Calculated properties

Task: estimate the r²SCAN result for an extra Co atom in amorphous Sc2O3 (charge +2, mean over cells' lowest sites) (remark: this method missed its lab check; a learned potential made the glass).
Answer: distance from Co to its nearest atom 1.91 Å